First-principles data

Formula & System & Theory & Remark & Calculated gap of the cell at Γ (before the molecule comes) [eV] \\
\hline
Ta$_3$N$_5$ (amorphous) & reaction Ta-N + HF → Ta-F + H-N of one molecule with one Ta-N bond, at one 1.96 Å bond picked for a low transition state, with the attacked Ta bonded to 5 N, and the leaving N to 3 Ta at angles of 98° and 151° to the bond & r²SCAN+rVV10 & a learned potential made the glass & 1.68 \\